Computed values

We ran DFT-PBEsol on the band of the O-H stretch of hydrogen-bonded OH bonded to two Al (mixed with the O-H stretch of weakly hydrogen-bonded OH bonded to two Al; one mode per cell) at the reacting site after the step O-H* + SiH2Cl2 → O-SiH2Cl* + HCl on α-Al₂O₃(0001) (hydroxylated, bridging OH: 15.3 nm⁻²) (1.4 nm² cell) (remark: such values missed their lab check in r2SCAN+rVV10; the product may have lower forms) and found that its harm. freq. is 3621 cm⁻¹. We ran DFT-r2SCAN on a Ga atom (bonded to 5 O; 3.11 Å from the defect) at interstitial H (charge -1; as H on metal; nearest metals Ga at 1.5 Å, Ga at 1.9 Å, Ga at 2.8 Å, In at 3.0 Å and Ga at 3.1 Å) in a-In-Ga-O (cation ratio In:Ga = 1:2) (remark: not checked against measurements; a learned potential made the glass; usually not the lowest form at this charge; without the cell's charged background, about 0.2 eV higher per unit of positive charge; with the core hole its sign may differ) and found that its ΔE_B(Ga 1s, initial state) with respect to the pristine-film Ga average is 0.03 eV and its initial-state Ga 1s core-level shift (CLS) from the same atom's binding energy in the pristine structure is 0.10 eV. We ran RPBE on GeTe (R3m) (polar rhombohedral structure, in compression along [0001], other stresses relaxed) (remark: past the first instability in r2SCAN) and found that its σ_true (compression positive) at compressive strain ε = 8% is 2.24 GPa, its σ_true (compression positive) at compressive strain ε = 10% is 3.06 GPa, its σ_true (compression positive) at compressive strain ε = 12% is 3.92 GPa, its σ_true (compression positive) at compressive strain ε = 14% is 4.59 GPa, its σ_true (compression positive) at compressive strain ε = 16% is 5.04 GPa and its σ_true (compression positive) at compressive strain ε = 18% is 5.41 GPa. We ran RPBE//r2SCAN+rVV10 on the reaction N-Ga(NMe2)2* + NH3 → N-Ga(NH2)(NMe2)* + HNMe2 (co-reactant's ligand exchange; following N-H* + Ga(NMe2)3 → N-Ga(NMe2)2* + HNMe2; the grafted Ga is bonded to one NH and one NH2 of the surface) on GaN(10-10) with every surface Ga capped by one NH₂ and every surface N by one H (0.99 nm² cell) (remark: r2SCAN+rVV10 missed its lab check on barriers; a higher saddle may lie on the way; the path ends above the lowest product, and the step's own rise may be far lower) and found that its overall barrier for reaction and desorption, taken as the largest uphill energy difference from any earlier to any later state is 0.63 eV. When a Ga atom (bonded to 4 O; 3.91 Å from the defect) at an O vacancy holding one H (charge -1; as H on metal; the missing O was bonded to 3 Ga and 1 Zn; nearest metals Ga at 1.6 Å, Ga at 1.7 Å, Ga at 2.3 Å, Zn at 2.6 Å and Ga at 3.4 Å) in amorphous Ga-Zn oxide (Ga:Zn = 5:1) is calculated with HSE06 on r2SCAN geometries (remark: such values missed their lab check; a learned potential made the glass; metals trap two of the electrons), the C_Q (e²qQ/h) of ⁷¹Ga is -20.3 MHz. When the reaction Ni(tmeda)Cl2(g) + 2/3 NH3(g) → Ni(s) + tmeda(g) + 1/3 N2(g) + 2 HCl(g) (tmeda: tetramethylethylenediamine) is calculated with optB88-vdW//rev-vdW-DF2 (remark: this method missed its lab check, putting depositions too far uphill), the electronic contribution to the reaction energy is 1.35 eV, the reaction free energy at 200 °C with each gas at 1 bar is -0.21 eV, the reaction free energy at 300 °C with each gas at 1 bar is -0.47 eV and the reaction free energy at 400 °C with each gas at 1 bar is -0.73 eV. When the Ga vacancy at the As core of the Lomer edge dislocation in GaAs (F-43m) (Burgers vector 1/2⟨110⟩, line along ⟨110⟩, glide plane (001), core structure: 5/7 ring, one defect per 16.0 Å of line) is calculated with HSE06 on r2SCAN geometries (remark: not checked against measurements; the crystal between the cell's cores is strongly sheared), the lowest-formation-energy charge state in the dislocation core, E_F − E_V = 47% of E_g is -1 e, the equilibrium charge state q in the bulk for E_F = E_VBM + 47% of E_g is -2 e, the ε(+3/+1) − E_VBM in the bulk is 0.19 eV, the ε(+1/-2) − E_VBM in the bulk is 0.51 eV and the ε(-2/-3) − E_VBM in the bulk is 0.71 eV. When an O atom (bonded to 3 In and 1 Zn; 3.21 Å from the defect) at an O vacancy holding two H (charge 0; as two H on metals; the missing O was bonded to 4 In; nearest metals In at 2.1 Å, In at 2.3 Å, In at 2.4 Å, In at 2.8 Å and Zn at 3.7 Å) in a-In-Zn-O (cation ratio In:Zn = 2:1) is calculated with DFT-r2SCAN (remark: such values missed their lab check; a learned potential made the glass; the sign means little, as η is near 1), the nuclear quadrupole coupling constant C_Q of ¹⁷O is 1.55 MHz and the quadrupole asymmetry parameter η is 0.94. When calcium substituting for zirconium neighboring chlorine substituting for oxygen in monoclinic zirconium dioxide (in its lowest form at each charge) is calculated with DFT-HSE06 (remark: the supercell may bias an open shell's anisotropy; unreliable, as a carrier is only weakly bound; not checked against measurements), the formation enthalpy change ΔH_f of the defect (q = -2, E_F = E_VBM) at -1.5% hydrostatic volumetric strain is 249 meV, the formation enthalpy change ΔH_f of the defect (q = -2, E_F = E_VBM) at +1.5% hydrostatic volumetric strain is -251 meV, the formation enthalpy change of the defect in charge state -2 with -2% equibiaxial strain in the (001) plane, Fermi energy at the valence-band edge is 1059 meV, the formation enthalpy change of the defect in charge state -2 with +2% equibiaxial strain in the (001) plane, Fermi energy at the valence-band edge is -858 meV, the formation energy change ΔE_form at the VBM for defect charge -2 (uniaxial stress ∥ [100], -1% strain) is 133 meV and the formation energy change ΔE_form at the VBM for defect charge -2 (uniaxial stress ∥ [100], +1% strain) is -141 meV. When adsorbed Ti(C₆H₆)₂ on the silicon-terminated (111) surface of C54-phase TiSi₂ already bearing 13.2 hydrogen adatoms per square nanometer (1.82 nm² cell) is calculated with RPBE//rev-vdW-DF2 (remark: the same calculation in rev-vdW-DF2 missed its lab check on clean surfaces; the surface itself rearranges; the layer rearranges into a lower form than its reference; the layer has a lower arrangement that the search missed; the search may have missed a lower arrangement of the layer; may include a further rebuilding of the surface), the E_ad (negative = bound) is 0.30 eV. When Zn-for-Co substitution at the coincidence-site-lattice interface of CoSi₂(111) (Si-terminated) and TaN(0001) (WC-type, Ta-terminated) (most stable site, one solute atom per 0.86 nm², matched at 7:12 surface cells, rotated by 10.9°, TaN strained by -2.2% and -2.2%) is calculated with DFT-r2SCAN (remark: an idealized interface, with no sites tried inside the TaN), the distance between the zinc solute and its closest silicon neighbor is 2.41 Å, the distance between the zinc solute and its closest tantalum neighbor is 2.69 Å, the Bader charge on the Zn solute atom is -0.07 e and the Zn solute Voronoi volume is 14.8 Å3. When Hf on Si's site next to Zr on Si's site in alpha-quartz SiO2 (P3221) (charge -1, spin 1/2, about C1 symmetry, nucleus: Si with 4 O at 1.58 to 1.63 Å, 5.16 Å from the atom with the most spin) is calculated with DFT-HSE06 (remark: a lower, rearranged state exists), the integrated spin magnetization in the atom's Voronoi volume is 0.004 electrons, the l = 0 projected spin population in the atom's PAW sphere is 0.001 electrons, the site-projected net spin of p character (PAW sphere) is 0.002 electrons and the N_d↑ − N_d↓ in the atom's PAW sphere is 0.001 electrons. When HCOOH(ad) → HCOO(ad) + H(ad) on Cp/Ru(0001) (Cp precoverage 1.3 × 10¹⁴ cm⁻²) (1.59 nm² cell) is calculated with rev-vdW-DF2 (remark: not checked against measurements), the energy of reaction with all species adsorbed separately is -1.23 eV. When an orthorhombic (Pca2_1) ZrO₂(001) ferroelectric capacitor with Ti-terminated TiN(111) electrodes at zero bias (8 cation planes thick, rock-salt TiN strained to fit the film, abrupt single-domain model, polarization counted from cubic fluorite, with 1/2 O removed and 1/2 F added for each outermost cation at its top interface, polarized toward the top interface) is calculated with PBEsol on r2SCAN+rVV10 geometries (remark: not checked against measurements; includes any change in the interface's reconstruction), the energy change from the stoichiometric interface (relative to O2 and F2 at 0 K, uncorrected) is 0.57 eV per O replaced. When beryllium substituting for antimony in BiSbTe₃ (P2/m) (an ordered alloy) is calculated with DD-RSH-CAM, the shortest Be–Te separation, defect charge -1 is 2.39 Å and the displacement of Be from the lattice site in charge state -1 is 1.15 Å. When an In atom (bonded to 5 O; 3.89 Å from the defect) at an O vacancy holding one H (charge +1; as H on metal; the missing O was bonded to 1 In and 2 Ga; nearest metals Ga at 2.0 Å, In at 2.1 Å, Ga at 2.2 Å, Ga at 3.1 Å and In at 3.6 Å) in amorphous In-Ga-Zn oxide (In:Ga:Zn = 1:4:1) is calculated with DFT-r2SCAN (remark: not checked against measurements; a learned potential made the glass; without the cell's charged background, about 0.2 eV higher per unit of positive charge; with the core hole its sign may differ), the ΔE_B(In 1s, initial state) with respect to the pristine-film In average is 0.11 eV and the initial-state In 1s core-level shift (CLS) from the same atom's binding energy in the pristine structure is -0.02 eV. When chlorine at an interstitial site in TiB₂ (titanium diboride) (P6/mmm) (under 1 bar each of HCl and H2, if no compound forms) is calculated with DFT-r2SCAN (remark: not checked against measurements), the common logarithm of the equilibrium Cl-to-host atom ratio in solid solution at 100 °C is -181.9, the common logarithm of the equilibrium Cl-to-host atom ratio in solid solution at 400 °C is -103.4 and the common logarithm of the equilibrium Cl-to-host atom ratio in solid solution at 800 °C is -66.9. When the first transition state in the aqueous oxidation of the Si-H bond of SiH2(GeH3)-H (a cluster model of SiGe) by H2O2 with HF (3 further explicit waters, etchant at 1 mol/L, its parts already together, multistep oxidation; at this point: Si-O forms and 4 H transfers) is calculated with B3LYP-D4/C-PCM, the Si–H_LG distance (LG: leaving group) is 1.486 Å, the abs(ν_imag) is 70 cm⁻¹, the internuclear distance of the nascent Si–O bond is 2.233 Å and the angle between the forming bond and the leaving-group bond is 75 degrees. We ran r2SCAN+rVV10//rev-vdW-DF2 on B–hfac bond cleavage on Rh(100) (BOC(CF₃)(CHC(CF₃)(O))* → hfac* + B*) (hfac: hexafluoroacetylacetonate) (remark: the same calculation in rev-vdW-DF2 missed its lab check) and found that its E_a from the adsorbed reactant is 1.07 eV. When the gas-phase dissociation NbCl5(NMe3) → NbCl5 + NMe3 is calculated with ωB97M-V//ωB97X-D3(BJ) (remark: not checked against measurements), the D_0 is 0.97 eV. When one impact of a neutral 25 eV Cl atom on Si(100)-(2×1), with one Br on each dimer atom (incident along the normal, on a line that passes 0.93 Å from Br 2.1 Å above the top and 0.70 Å from Si at the top, slab at 0 K) is calculated with DFT-r2SCAN (remark: not checked against measurements; one trajectory, not a mean), the ΔE_final of the relaxed Cl-holding slab and everything that left it, at rest, relative to the untouched slab plus free Cl is 3.10 eV. We ran HSE06 on r2SCAN geometries on an O atom (bonded to 2 In and 2 Ga; 3.77 Å from the defect) at interstitial H (charge -1; as a hydroxyl; nearest metals Ga at 2.3 Å, In at 2.4 Å, Ga at 2.6 Å, In at 2.6 Å and In at 3.4 Å) in a-In-Ga-O (cation ratio In:Ga = 3:1) (remark: such values missed their lab check; a learned potential made the glass; it may ionize in a larger cell; metals trap two of the electrons, and in HSE06 such forms are almost never as stable as charge +1) and found that its nuclear quadrupole coupling constant C_Q of ¹⁷O is 3.27 MHz. We ran DFT-r2SCAN on aluminum substituting for indium neighboring tungsten substituting for indium in bixbyite indium(III) oxide (Ia-3) (in its lowest form at each charge) (remark: not checked against measurements) and found that its lowest principal value of the force dipole tensor at defect charge q = +3, Fermi level at the top of the valence band (positive when it dilates the crystal) is -11.4 eV, its intermediate principal value of the force dipole tensor (elastic dipole, positive for dilation of the crystal) in the +3 charge state, E_F at the valence band top is -10.5 eV and its elastic dipole tensor, max. principal value (q = +3, E_F at VBM, > 0 for expansion) is -9.7 eV. When a single Ti adatom at an A step (with a square microfacet) of Hf(0001) is calculated with transition-state theory on PBEsol (remark: the same calculation in r2SCAN+rVV10 missed its lab check on barriers; only a scale, as the barrier is under 3 kT), the terrace hopping rate per path at 25 °C is 9e+10 s⁻¹, the terrace hopping rate per path at 100 °C is 1.7e+11 s⁻¹, the terrace hopping rate per path at 250 °C is 3.3e+11 s⁻¹ and the terrace hopping rate per path at 400 °C is 4.8e+11 s⁻¹. When an N dangling bond (backed by three Ga) with Se in place of the N near the interface of Si3N4 on the polar faces of GaN (1.0 Å into the GaN from interface 2, the N face, (000-1), of GaN against Si3N4) is calculated with DFT-r2SCAN (remark: one site in one model; not checked against measurements), the passivation reaction energy (negative if exothermic) exchanging atoms with trigonal Se and N2 molecules (Fermi level at mid-gap of GaN) is -0.16 eV. We ran r2SCAN+rVV10//rev-vdW-DF2 on the reaction AlClF* → AlF* + Cl* on Al-terminated Ni2Al3(10-11) (remark: this method puts whole depositions too far uphill) and found that its energy of reaction with all species adsorbed separately is -0.41 eV. When a Ti atom (bonded to 5 N at 1.99 to 2.16 Å; 2.2 Å from the defect's centre; in the electrode's outer plane) at C on O's site (in the electrode's outer plane) in a stack of amorphous Ta₂O₅ film with TiN(001) top and bottom electrodes and 5.2 × 10¹⁴ cm⁻² of extra oxygen is calculated with LAK ΔSCF on r2SCAN geometries (remark: atoms' shifts narrowly missed their lab check; one small model of the interface; includes a wider rearrangement of the stack; atoms move off their sites), the Ti 2p3/2 CEBE (zero at E_F, scale calibrated to one measured line) is 455.48 eV and the ΔE_B(Ti 2p) relative to the electrode-interior average without the defect is 0.56 eV. When the band of the O-H stretch of OH bonded to two Hf and Mo (one mode per cell) at the reacting site after the step O-H* + MoO2Cl2 → O-MoO2Cl* + HCl on hydroxylated (001) face of monoclinic-phase HfO₂ with bridge-bonded OH at an areal density of 7.6 nm⁻² (1.1 nm² cell) is calculated with DFT-PBEsol (remark: not checked against measurements; the product may have lower forms), the infrared intensity I_⊥ (per cell, field perpendicular to the surface plane) is 5.7 km/mol. When a Cl atom (bonded to Si of the surface) of reacted Si2Cl6 (split into Cl5Si2 (on Ge) and Cl (on Si)) on bare Si0.5Ge0.5(100), with buckled dimers (p(2×2)) (coverage 0.82 per nm²) is calculated with PBEsol ΔSCF on r2SCAN+rVV10 geometries (remark: not checked against measurements; one random arrangement of the alloy; other products may be lower), the chemical shift ΔE_b of the chlorine 2p3/2 binding energy relative to chlorine bonded to silicon in Si₂Cl₆ vapour is -2.58 eV. When iridium substituting for tantalum in Ta₃N₅ (tantalum(V) nitride) (Cmcm) (on the 8f site with 6 N neighbours at a mean 2.09 Å, with the pure elements as reservoirs) is calculated with r2SCAN with HSE06 band edges (remark: not checked against measurements), the formation energy for E_F in the middle of the band gap is 7.02 eV and the favored charge state for the Fermi level at the gap center is -1 e. When a Zn atom (bonded to 4 O; 3.13 Å from the defect) at an O vacancy holding two H (charge +2; as one H on metal and a hydroxyl; the missing O was bonded to 1 Ga and 3 Zn; nearest metals Zn at 1.7 Å, Zn at 2.0 Å, Zn at 2.9 Å, Ga at 3.0 Å and Zn at 3.1 Å) in a-Ga-Zn-O (cation ratio Ga:Zn = 1:2) is calculated with DFT-r2SCAN (remark: not checked against measurements; a learned potential made the glass; includes a lasting rearrangement of the glass; without the cell's charged background, about 0.2 eV higher per unit of positive charge; with the core hole its sign may differ), the ΔE_B(Zn 1s, initial state) with respect to the pristine-film Zn average is 0.49 eV and the initial-state Zn 1s core-level shift (CLS) from the same atom's binding energy in the pristine structure is 0.15 eV. When a slab model of the antipolar orthorhombic Pbca Hf₀.₅Zr₀.₅O₂ (211) surface (free-standing, 5 cation layers) (indexed on a 10.0 × 5.2 × 5.1 Å cell, Hf and Zr in alternate planes, at -1.5% biaxial strain, bare) is calculated with r2SCAN on r2SCAN+rVV10 geometries (remark: not checked against measurements), the surface energy σ (mean of both faces, relative to the equally strained crystal) is 1.22 J/m², the relative energy (unstrained monoclinic P21/c bulk taken as zero) is 402.1 meV per cation, the energy of the equally strained parent crystal relative to the unstrained bulk monoclinic (P21/c) phase is 67.6 meV per cation and the abs. face-to-face vacuum-level offset is 0.06 eV.